Calculated properties

At the CCSD(T)//ωB97X-D3(BJ) level, gaseous InMe(OH) (name: hydroxo(methyl)indium) (remark: not checked against measurements) shows a VIE of 7.57 eV, an adiabatic ionization energy (AIE) of 6.69 eV, a VEA of 1.35 eV, an electron affinity (adiabatic) of 1.71 eV and a negative-ion vertical detachment energy of 2.04 eV.
At the HISS level, a Si vacancy near the interface of SiO2 on the polar faces of 4H-SiC (3.8 Å into the 4H-SiC from interface 2, the C face, (000-1), of 4H-SiC against SiO2, at a site bonded to 4 C) (remark: one site in one model; one charge is only metastable; the same calculation in HSE06 missed its lab check) shows a defect level (-3/-4) above EV of 4H-SiC of 3.94 eV.
According to ωB97M-V//ωB97X-D3(BJ), gaseous SnBr3 (name: tin tribromide) has a Br 4p weight in the excess-electron MO of the relaxed anion of 51 %, a Sn 5s weight in the excess-electron MO of the relaxed anion of 26 %, a Sn 5p weight in the excess-electron MO of the relaxed anion of 21 % and a root-mean-square radius of the excess electron's orbital at the optimized anion geometry of 2.4 Å.
According to HISS, oxygen vacancy with 2 incorporated hydrogen atoms near the interface of amorphous Al2O3 on amorphous InGaZn4O7 (distance from interface 2 into the amorphous Al2O3: 0.4 Å) (remark: one site in one model; the passivant doesn't stay bonded at the defect; a nearby site is lower; a lower state of another sort isn't counted; includes a wider rearrangement of the stack; an unsure charge correction; the same calculation in HSE06 missed its lab check) has a +4/+2 CTL referenced to the VBM of amorphous InGaZn4O7 of 3.34 eV.
According to ωB97M(2)//PBE0-D3(BJ), the gas-phase reaction NbHF4 → NbF4 + H (remark: not checked against measurements) has a DH_298 (bond dissociation enthalpy) of 230.7 kJ/mol.
At the r²SCAN+rVV10 level, substitutional V on the Se site in freestanding monolayer 2H-WSe2 (remark: such values missed their lab check) shows a (0/+1) charge transition level above the VBM of 0.12 eV, a (0/+1) charge transition level below the CBM of 1.58 eV, a (+1/0) transition level referenced to vacuum of -5.22 eV, a (-1/0) charge transition level above the VBM of 1.49 eV, a (-1/0) charge transition level below the CBM of 0.21 eV and a (0/-1) transition level referenced to vacuum of -3.86 eV.
At the transition-state theory on optB88-vdW//r²SCAN+rVV10 level, the reaction O-H* + Ru(EtCp)2 → O-Ru(EtCp)* + EtCpH (Ru(EtCp)2 = bis(ethylcyclopentadienyl)ruthenium) on W native oxide, modeled as a-WO3 with 4.1 OH/nm² (1.46 nm² supercell, gas pressure 10 Pa) (remark: not checked against measurements; one patch of a glass that a learned potential made) shows an Arrhenius desorption energy E_des of the gaseous product, T = 250 °C of 1.22 eV and a log10 of the desorption rate constant of the gaseous product in s⁻¹ at 250 °C of 7.8.
According to HSE06 + transition-state theory with r²SCAN prefactors, hydrogen interstitial (H_i) in amorphous In-Ga oxide with In:Ga = 1:5 (avg. over sites) (remark: a learned potential made the glass; not checked against measurements; in r2SCAN it would probably ionise first at some sites) has a log10 hopping rate [s⁻¹], easiest (lowest-Ea) H hop among metals, charge -1, 100 °C of 2.4, a log10 hopping rate [s⁻¹], easiest (lowest-Ea) H hop among metals, charge -1, 250 °C of 5.5 and a log10 hopping rate [s⁻¹], easiest (lowest-Ea) H hop among metals, charge -1, 400 °C of 7.2.